Calculated properties

- ordered Na₀.₅Li₀.₅C₆ (#71): r2SCAN 300 K resistivity of 8-nm-wide square nanowires calculated with the r²SCAN functional 10.8 uOhm cm
- TiV₃B₄ (#25): r2SCAN 300 K resistivity of 8-nm-wide square nanowires calculated with the r²SCAN functional 26.1 uOhm cm